DFT results

## MoReS2Se2 (P3m1)
PBE+D3(BJ) results
energy of formation: -0.55 eV per atom